- H-terminated Si(100)-(2×1) with one H per dimer atom, reaction Si-H* + FeCp2 → Si-Fe(C5H5)* + CpH (ligand exchange on a hydrogen-ended surface), A = 1.18 nm² per surface cell: r2SCAN+rVV10 (remark: its electronic state is in doubt) difference in zero-point energy between the separated products and the separated reactants (products minus reactants) 0.00 eV
- H-covered Ge(111), reaction Si(SiH3)4(g) + H* → Si(SiH3)3* + SiH4(g) (exchange with a surface group; the two bonds swap partners) at a surface Ge atom, 1.25 nm² cell: r2SCAN+rVV10 difference in zero-point energy between the separated products and the separated reactants (products minus reactants) -0.03 eV
- Si0.5Ge0.5(100)-(2×1), with one Cl on each dimer atom, etch step (*Ge)2(*SiCl)GeCl + Cl(g) → Ge-Cl-Si, with the radical bridging the two atoms whose bond has parted (Cl• breaking the Ge-Si dimer bond, from the Ge side), at a site where one Ge atom starts bonded to Cl at 2.16, Ge at 2.44, Ge at 2.45, Si at 2.47 Å, 1.22 nm² cell: r2SCAN+rVV10 (remark: its electronic state is in doubt; one random arrangement of the alloy; other bonds change too; without the halogen atom's spin-orbit coupling) ΔE_ZPE for the reaction, from isolated reactants to product 0.03 eV
- α-cristobalite SiO2(101) with 4.9 single silanols per nm², reaction O-TaCl4* + AlHMe2 → O-TaHCl3* + AlMe2Cl (ligand swap with a co-reactant; following O-H* + TaCl5 → O-TaCl4* + HCl; the grafted Ta is bonded to one O and one OH of the surface), 1.63 nm² cell: r2SCAN+rVV10 difference in zero-point energy between the separated products and the separated reactants (products minus reactants) 0.05 eV